{"compound": "SiHCl2 adsorbed on Ta-precovered (17.7 nm⁻²) Si-terminated TaSi2(10-12)", "system": "slab area 1.53 × 10⁻¹⁴ cm² per cell", "method": "rev-vdW-DF2", "remark": "an adsorbed state may be short-lived; the layer has a lower arrangement that the search missed", "smallest bond length between Si of the adsorbate and Ta of the surface [Å]": 2.59, "smallest bond length between H of the adsorbate and Ta of the surface [Å]": 1.92, "smallest bond length between Cl of the adsorbate and Ta of the surface [Å]": 2.45, "max. Cl-Si bond length (adsorbate) [Å]": 2.44, "length of the Si–H bond in the adsorbed state [Å]": 1.65}